N on O's site next to a vacancy of Al in α-Al2O3 [R-3c] (charge -3, spin 1/2, about C1 symmetry, nucleus: Al with 6 O at 1.91 to 1.92 Å, part of the defect, 3.71 Å from the atom with the most spin) was studied in DFT-HSE06 (remark: the isotropic part lacks core polarization), where its ²⁷Al isotropic hyperfine coupling constant equals -0.32 MHz and its b(²⁷Al) = (A_∥ − A_iso)/2 equals 0.41 MHz.